Simulation summary

Formula & System & Method & Remark & Final polar angle of the scattered Xe atom relative to the surface normal [°] & Angle between the incident and final velocities of the scattered Xe [°] \\
\hline
m-HfO₂(-111) fluorinated to 18.3 F atoms/nm² & one impact of a neutral 25 eV Xe atom, 0° incidence (along the normal), aimed 0.1 Å from the top Hf atom, passing an F 1.8 Å above the top at 0.54 Å and an Hf at the top at 0.10 Å, slab temperature 0 K & r²SCAN molecular dynamics & not checked against measurements; one trajectory, not a mean & 15 & 165 \\